DFT results

| Crystal | System | Functional | Remark | Thermodynamic energy threshold E_thr at 0 K [eV] |
|---|---|---|---|---|
| reaction MoOCl4(g) + e⁻ → MoCl4⁺(g) + O⁻(g) + e⁻ | - | r²SCAN-D4//ωB97X-D3(BJ) | not checked against measurements | 12.10 |
| gas-phase dissociative ionization e⁻ + ZrCl4(py) → ZrCl4 + pyridine⁺ + 2 e⁻ | py: pyridine | ωB97M-V//ωB97X-D3(BJ) | not checked against measurements | 10.11 |
| the gas-phase dissociative electron attachment e⁻ + GeMe2Cl2 → GeMe2Cl + Cl⁻ | - | ωB97M-V//ωB97X-D3(BJ) | not checked against measurements | 0.69 |
| gas-phase ion-pair formation e⁻ + TiEtCl → TiCl⁻ + C2H5⁺ + e⁻ | - | CCSD(T)//ωB97X-D3(BJ) | not checked against measurements | 9.50 |
| gas-phase dissociative ionization e⁻ + HfMe(NMe2)2 → Hf(NMe2)2 + CH3⁺ + 2 e⁻ | - | B2GP-PLYP-D3(BJ)//ωB97X-D3(BJ) | not checked against measurements | 12.69 |
| OsS⁺ + S + 2e⁻ channel in electron ionization of gaseous OsS2 | - | ωB97M-V//ωB97X-D3(BJ) | not checked against measurements; a ground state's spin is unsure | 13.12 |
| gas-phase dissociative electron capture by Co(OAc)2 to give OAc and the rearranged Co(OAc)⁻ anion | - | PBE0-D3(BJ)//ωB97X-D3(BJ) | not checked against measurements | 3.54 |
| the gas-phase dissociative ionization e⁻ + GaMe(dmae) → GaMe + dmae⁺ (rearranged) + 2 e⁻ | dmae: 2-dimethylaminoethoxo | ωB97M-V//ωB97X-D3(BJ) | not checked against measurements | 7.60 |